First-principles data

formula & space group & case & functional & remark & result \\
\hline
In substituting for P near the pseudomorphic In0.5Ga0.5As/InP(001) interface & - & d = 8.1 Å from interface 1 into InP, NN: 4 In & r2SCAN & one site in one model; one charge is only metastable; not converged with the cell's size; the same calculation in HSE06 missed its lab check & E(+2/+1) − E_V, with E_V of In0.5Ga0.5As -0.30 eV \\
clean Y2O3(111) surface of the bixbyite phase & - & ligand transfer O* + Hacnac → O-H* + acnac* (acnac = 4-iminopent-2-en-2-olate), which hands acnac to a top Y atom (originally bonded to 5 O), simulation cell with a 1.94 nm² cross-section parallel to the surface & rev-vdW-DF2//r2SCAN+rVV10 & not checked against measurements; the ligand ends on another atom & energy barrier from the adsorbed state 0.01 eV; E_TS − E_separated reactants -1.65 eV; E_a,rev 0.53 eV; overall barrier height, max(E_j − E_i) for state j after state i 0.01 eV \\
magnesium oxide & Fm-3m & B–F defect pair (B_Mg–F_O), charge +2, Cs symmetry, atom: the defect's F, with 5 Mg as neighbours & r2SCAN & - & largest wavenumber from the one-atom partial Hessian (rest of the lattice frozen) 324 cm-1; ν̃_E (intermediate-stiffness axis, all other atoms fixed) 300 cm-1; lowest principal Einstein frequency of the atom with the rest of the lattice held fixed 296 cm-1 \\
monoclinic hafnium oxide & - & Mg–Ti defect pair (Mg_Hf–Ti_Hf), charge -1, spin 1/2, about C1 symmetry, nucleus: Hf with 7 O at 2.03 to 2.23 Å, 2.17 Å from the atom with the most spin & HSE06 & this charge is never the stable one; the isotropic part lacks core polarization & ¹⁷⁷Hf principal hyperfine coupling constant (smallest in magnitude) -17.7 MHz; ¹⁷⁷Hf HFC principal value A_ii (second largest in magnitude) -18.3 MHz; ¹⁷⁷Hf HFC principal value A_ii (greatest in magnitude) -20.5 MHz \\
gas-phase dissociative ionization e⁻ + LaCl2(NEtMe) → LaCl(NEtMe) + Cl⁺ + 2 e⁻ & - & - & CCSD(T)//ωB97X-D3(BJ) & not checked against measurements & thermodynamic threshold energy at 0 K 18.27 eV \\
the reaction Ru(tmm)(CO)3(g) + 11 H2O(g) → Ru(s) + 7 CO2(g) + 14 H2(g) & - & tmm: trimethylenemethane & CCSD(T) with measured sublimation enthalpies & - & Δ_rH(298 K) 3.52 eV \\
AlN(0001) with every top Al capped, three quarters by NH2 and one quarter by NH3 & - & recoil ejection of NH2 from the surface, recoil group: whole NH2, direction: outward normal, surface attachment: 1 N-Al bond, depth of group's N below highest atom: 0.57 Å, cell: 1.00 nm², temperature: 0 K & PBEsol on r2SCAN geometries & not checked against measurements & energy to remove a neutral NH2 fragment to infinity without any relaxation 4.83 eV \\
amorphous InGaZnO_x (In/Ga/Zn molar ratio 5/1/6) & - & In atom (neighbours O at 2.06, 2.15, 2.18 and 2.32 Å; H at 1.81 Å; nearest metal Zn at 3.10 Å; 1.81 Å from the defect) at an O vacancy with one H 2.5 Å away (charge -1; as H on metal; the missing O was bonded to 3 In; the metals nearest to the vacant site are In at 1.9 Å, In at 2.2 Å, In at 2.4 Å, In at 2.5 Å and Ga at 3.6 Å) & r2SCAN & such values missed their lab check, which had only other elements; a learned potential made the glass; it may ionize in a larger cell; metals trap two of the electrons, and in HSE06 such forms are almost never as stable as charge +1; includes a lasting rearrangement of the glass & ¹¹⁵In quadrupolar coupling constant C_Q -188 MHz; electric field gradient asymmetry parameter 0.89 \\
the reaction CHC(O)O* + O* → CC(O)O* + OH* on Ir(100) & - & - & rev-vdW-DF2 & this method missed its lab check & activation barrier from reactants adsorbed at infinite separation 0.73 eV \\
single Bi atom adsorbed at a close-packed step of W(110) & - & - & transition-state theory on RPBE with r2SCAN+rVV10's prefactor & the same calculation in r2SCAN+rVV10 missed its lab check on barriers & per-path rate constant for hopping along the foot of the step at 25 °C 310000 s⁻¹; per-path rate constant for hopping along the foot of the step at 100 °C 6.6e+06 s⁻¹; per-path rate constant for hopping along the foot of the step at 250 °C 2.1e+08 s⁻¹; per-path rate constant for hopping along the foot of the step at 400 °C 1.5e+09 s⁻¹ \\
amorphous SiBCN containing 8 atomic percent hydrogen (modeled as Si28B24N54C8H10) & - & reaction Si-N + CH3OH → Si-OCH3 + H-N of one molecule with one Si-N bond, minimum over the sampled bonds of this type & rev-vdW-DF2 on r2SCAN+rVV10 geometries & the same calculation in r2SCAN+rVV10 missed its lab check on reaction energies; the glass is a bond-switching model; this glass's gap and easiest reactions may be those of defects & E(product) − E(empty glass) − E(free molecule) -1.91 eV \\
OH-terminated α-cristobalite SiO2(101) with 4.9 single Si-OH groups per nm² & - & band of the symmetric Si-C stretch of CH3 bonded to Si (mixed with the symmetric Si-O stretch of O bonded to two Si; one mode per cell) at the reacting site before the step O-SiMe3* + ZrCl4 → O-ZrCl3* + SiMe3Cl (earlier: SiMe3(NMe2) binds at O-H and loses NMe2 as HNMe2), cell covering 1.6 square nanometres & r2SCAN+rVV10 & - & mean internuclear distance r of the bonds taking part in the stretch 1.860 Å; Cartesian interatomic force constant along the bond 15.3 eV/Å² \\
Cl-terminated Si0.5Ge0.5(100)-(2×1) (one Cl per dimer atom) & - & F atom (in FN; bonded to N) of reacted NF3 (split into FN (on Ge and Si), F (on Si) and F (on Ge)), coverage = 0.82/nm2 & r2SCAN on r2SCAN+rVV10 geometries & one random arrangement of the alloy; other products may be lower; less sure, as electrons probably drifted into a level that the hole pulls down & QTAIM charge of F in the presence of the core hole, including the hole's charge 0.10 e; adsorbate Bader electron gain in the core-hole state (overstates charge transfer) 0.57 \\
iridium monosilicide & Pnma & Be incorporated on the Ir sublattice & PBEsol on r2SCAN geometries & not checked against measurements & Be impurity formation energy, referenced to bulk Be and bulk Ir 1.10 eV \\
non-crystalline Ga2O3 & - & O atom (neighbours Ga at 1.86 Å (which has 4 O), Ga at 1.86 Å (4 O), Ga at 1.93 Å (4 O)), undefected host, quenched structure no. 6, broadening width 1 eV, energies corrected to reproduce the experimental peak in ZnO & r2SCAN with a full core hole & not checked against measurements; a learned potential made the glass & O K-edge σ_abs at peak 1 of 2 1.38 Mb; O K-edge XAS peak cross-section (peak 2 of 2) 1.23 Mb \\
NO adsorbed on bare bixbyite In2O3(111) & - & coverage 0.56 per nm², intact & r2SCAN+rVV10 & a self-trapped state could be lower; the gap nearly closes, so it's sensitive to the cell and method & shortest bond from adsorbate O to surface In 2.33 Å; shortest bond from adsorbate N to surface O 1.29 Å; largest change in N-O bond length on adsorption 0.087 Å \\
single Ru adatom on the Cu(111) surface whose outermost layer is one-quarter Ti & - & - & RPBE & not checked against measurements; the added element's arrangement is assumed & E_a for exchange with a surface atom 0.513 eV \\
layered hexagonal ZnO doped with 16.7 cat% Co, held flat & - & fully relaxed, single Zn40Co8O48 SQS & r2SCAN+rVV10 & - & effective coordination of Zn atoms 4.5; d_mean(Zn), bond length 2.025 Å; effective coordination of Co atoms 4.5; d_mean(Co), bond length 2.028 Å; effective coordination of O atoms 4.5; d_mean(O), bond length 2.025 Å \\
α-alumina & R-3c & F–Hf defect pair (F_O–Hf_Al), net charge 0 e & r2SCAN & - & net Bader charge of one oxygen atom located 2.1 Å from the centre of the defect -1.59 e; net Bader charge of one oxygen atom located 2.2 Å from the centre of the defect -1.59 e; net Bader charge of one aluminum atom located 2.2 Å from the centre of the defect 2.51 e; Bader charge of one Al atom 2.5 Å from the defect center (lower value of the 2 types at that distance) 2.10 e; Al QTAIM charge (single atom, 2.5 Å from the defect centre, higher-valued of 2 site types there) 2.51 e; net Bader charge of one oxygen atom located 2.5 Å from the centre of the defect -1.55 e \\
InAlP2 (P-4m2) with Ge on 12.5% of the In sites (1.4×10²¹ cm⁻³) & - & ordered alloy, periodic array of neutral dopants, at the undoped r2SCAN lattice, no spin-orbit coupling & TASK on r2SCAN geometries & not checked against measurements; the band edge that is followed isn't the host's outermost in this method & calculated change in E_g with doping (host-like valence edge to host-like conduction edge) -0.066 eV \\
c-silicon & - & S–S defect pair (S_Si–S_Si), charge +1, spin 1/2, about D3d symmetry, nucleus: Si with 4 Si at 2.35 to 2.36 Å, 4.47 Å from the atom with the most spin, mean of 6 alike & DD-PBE0 on HSE06 geometries & probably depends on the cell's size; sensitive to the k-mesh & Voronoi atomic spin population ρ 0.002 electrons \\
amorphous InGaZnO4 with 6.9 OH per nm² & - & band of the antisymmetric C-H stretch of CH3 bonded to Sn (4 modes per cell) at the reacting site after the step O-SnMe3* + H2O → O-SnMe2(OH)* + CH4 (earlier: SnMe4 binds at O-H and loses Me as CH4), 1.2 nm² cell & rev-vdW-DF2 & one small patch, and a learned potential made the glass; the product may have lower forms & mean internuclear distance r of the bonds taking part in the stretch 1.099 Å \\
acetic acid adsorbed on bare Nb(110) & - & coverage 0.81 per nm², intact & vdW-DF2 & at best metastable, as a reacted form is lower in r2SCAN+rVV10 & shortest bond from adsorbate C to surface Nb 2.28 Å \\
HfZrO4 & Pc & C on O's site next to Sc on Hf's site, polar orthorhombic phase, Hf and Zr in alternate (001) planes, charge 0, spin 1/2, on the O site with 2 Hf and 1 Zr at a mean 2.11 Å, about C1 symmetry, nucleus: Sc with 6 O at 2.03 to 2.28 Å and 1 C at 2.26 Å, part of the defect, 2.26 Å from the atom with the most spin & DD-PBE0 on HSE06 geometries & not checked against measurements; this charge is never the stable one & scandium-45 quadrupole coupling constant (QCC) 23.9 MHz \\